Simulation summary

crystal  symmetry  system  method  remark  result  experimental value
GaIn5NAs5  P3m1, No. 156  -  r2SCAN  -  density of states within about 0.4 eV of the Fermi level 0.095 states/eV per atom  -
Ni8CoMn3  P4/mmm, No. 123  sheared by +2.25% between the [001] and [100] axes  LDA  -  magnetic moment 0.9 μB/atom  -
PtPdAuCd  P2/m  +3% biaxial strain in the (001) plane  PBEsol  -  lattice constant a 4.987 Å; lattice constant b 2.975 Å; lattice constant c 4.789 Å; density 15.18 g/cm³; mean distance to the nearest neighbour 2.808 Å; shortest distance from Au to its first shell of neighbours 2.808 Å  -
Li16Sb2N8O  R-3, No. 148  -  SevenNet-l3i5 (machine-learned potential)  -  shear modulus (Hill average) 59.50 GPa; Young's modulus (Hill average) 144.2 GPa; elastic constant C11 168.9 GPa; elastic constant C12 44.49 GPa; elastic constant C13 51.94 GPa; elastic constant C33 121.4 GPa  -
MoTiHf2Si4  Pmmm, No. 47  P = 6 GPa  PET-OMAD-S (machine-learned potential)  -  volume 15 Å³/atom  -
zinc-blende AlAs  F-43m  +1.5% uniaxial strain along [001]  r2SCAN  -  theoretical band gap 1.7 eV  unstrained AlAs (zincblende, F-43m): band gap 2.15 eV (298 K)
MoW2Nb  Imm2, No. 44  -  PBE  -  lattice constant a 3.200 Å; lattice constant b 4.539 Å; lattice constant c 9.047 Å; density 14.06 g/cm³; mean distance to the nearest neighbour 2.759 Å; shortest distance from W to its first shell of neighbours 2.751 Å  -
Ta2O5  Cmmm  +2.25% biaxial strain in the (001) plane, other dimensions held  r2SCAN  without LO-TO splitting  highest zone-center phonon 764 cm-1  -